According to r2SCAN+rVV10, Ru3P4 (C2/m) has a largest local moment of 0.24 μ_B, a magnetisation μ0M of 0.00 T and a magnitude of the spin polarisation P at the Fermi energy of 7 %.